At the r2SCAN+rVV10 level, Y3GeTaCl5 [No. 119] (remark: the magnetic order is undecided) shows a magnetic moment of 0.0 μB/atom. At the r2SCAN level, ScZr3Fe3RuSn4 [Pm] shows a magnetic moment of 0.0 μB/atom. According to r2SCAN+rVV10, TmWO7P [No. 4] (remark: 4f moments left out) has a magnetic moment of 0.0 μB/atom. At the r2SCAN level, ZnMgLi4O4 [No. 121] shows a magnetic moment of 0.0 μB/atom.